We ran r2SCAN+U on LiFe4GaO8 [F-43m] and found that its density ρ is 4.83 g cm⁻³ and its decomposition energy (negative if stable) is 62 meV atom⁻¹.
We ran HSE06 on Na4CdO3 [P-1] and found that its theoretical minimum direct energy gap is 2.63 eV and its theoretical E_g^SOC is 2.63 eV.
We ran HSE06 on MgMn2Se3 [P63/mcm] and found that its mean AM spin splitting at the HSE06 level is 0.175 eV.
We ran r2SCAN+U on ZnCrF4 [Cmmm] (remark: the magnetic order is undecided) and found that its magnetic moment per atom is 0.7 μ_B/atom.
When BaY2WTe6 [P2_1/m] is calculated with r2SCAN, the density ρ is 5.94 g cm⁻³, the decomposition energy (negative if stable) is 91 meV atom⁻¹, the cohesion energy is 4.43 eV atom⁻¹ and the DOS(E_F) is 0.24 per eV per atom.
We ran r2SCAN+U on TlFeO(CO3) [P2_1/c] and found that its magnetic moment per atom is 0.0 μ_B/atom.
When MnCo2As2 [R3m] is calculated with r2SCAN+rVV10, the largest atom-resolved magnetic moment is 3.72 Bohr magnetons, the magnetisation μ_0M is 0.89 T, the absolute value of the spin polarization at E_F is 45 % and the energy gain of the FM state over the most stable alternative spin configuration is 11.9 meV per magnetic atom.
We ran r2SCAN on ZrFeAl4 [P4/mmm] (spin polarisation off) and found that its density ρ is 4.63 g cm⁻³, its cohesion energy is 4.51 eV atom⁻¹ and its DOS(E_F) is 0.313 per eV per atom.
We ran r2SCAN on a (112) slab of MnFe2PtB2 [I4_1md] and found that its surface energy is 1.8 J/m^2.
We ran r2SCAN+rVV10 on Ta3Ir3Bi2 [P-1] and found that its density ρ is 15.50 g cm⁻³, its decomposition energy (negative if stable) is 65 meV atom⁻¹, its cohesion energy is 7.03 eV atom⁻¹ and its DOS(E_F) is 0.60 per eV per atom.
We ran r2SCAN on Ca2Ag2SiO5 [P-1] and found that its ΔE_f is -2.2 eV atom⁻¹.
We ran r2SCAN+rVV10 on ordered Hg0.2Cd0.8Te [R3m] and found that its magnetic moment per atom is 0.0 μ_B/atom.
We ran r2SCAN on Ti7B10C2 [R-3m] and found that its bulk modulus K is 259 GPa.
When AgSc2O2(PO4) [P21/c] is calculated with PET-MAD, harmonic, on a structure that the potential relaxed and DFT didn't, the minimum optical mode frequency at Γ from a machine-learning force field (MLFF, imaginary modes negative) is 53 cm⁻¹, the ML-potential frequency of the top Gamma-point phonon excluding the LO shift is 1083 cm⁻¹, the lowest phonon frequency at cell-doubling wavevectors from a machine-learning potential (negative if imaginary) is 38 cm⁻¹, the MLIP minimum phonon frequency ω_min (negative if imaginary, otherwise 0) is 0 cm⁻¹, the maximum phonon frequency (machine-learning potential) is 1097 cm⁻¹ and the MLIP-predicted mean phonon wavenumber is 404 cm⁻¹.
We ran r2SCAN on B1 magnesium selenide (spin polarisation off) and found that its density ρ is 4.19 g cm⁻³ and its cohesion energy is 3.58 eV atom⁻¹. In experiments on MgSe (phase not stated), the cohesive energy is 662 kJ/mol (heats of formation). In experiments on MgSe (rock salt, Fm-3m), the density is 4.2 g/cm³.
We ran r2SCAN on ordered FeSn0.5Ge0.5 [P6/mmm] and found that its atomic volume is 16 Å³/atom.